Calculated properties

Task: estimate the LDA result for B4Nb3Ta (Pm-3m, No. 221) (+1.6% uniaxial strain along [110]).
Answer: density of states within about 0.2 eV of the Fermi level 0.222 states/eV per atom

Q: What does MN15-L give for Co2Ni3 (I4/mmm) (on the lattice of Rh2Ni3)?
A: The density of states within about 0.2 eV of the Fermi level is 1.102 states/eV per atom, the spin polarisation near the Fermi level is -75.39 % and the largest spin moment on one atom is 2.201 μB.

Task: estimate the WC result for Mg5TiZr4 (P4/mmm, No. 123) (+2% biaxial strain in the (001) plane).
Answer: density of states within about 0.2 eV of the Fermi level 0.725 states/eV per atom

Q: What does vdW-DF2 give for Al2PdPt3Y2 (P3m1, No. 156) (-1% uniaxial strain along [0001])?
A: The density of states within about 0.2 eV of the Fermi level is 0.518 states/eV per atom, the energy relative to the unstrained cell is 0.568 meV/atom and the uniaxial stress, positive in tension is -0.890 GPa.

Task: estimate the optB88-vdW result for Ag3OPSe3 (Cm, No. 8).
Answer: density of states within about 0.2 eV of the Fermi level 0.021 states/eV per atom

Task: estimate the OFR2 result for Rb2SSb2Sc2 (I4/mmm, No. 139) (on the lattice of Rb2Sc2Bi2S).
Answer: density of states within about 0.2 eV of the Fermi level 0.223 states/eV per atom

Task: estimate the optB86b-vdW result for Nb2Cu (P63/mmc).
Answer: density of states within about 0.2 eV of the Fermi level 0.921 states/eV per atom

Q: What does LDA give for VRh8 (I4/mmm) (at 3 GPa)?
A: The density of states within about 0.2 eV of the Fermi level is 1.088 states/eV per atom.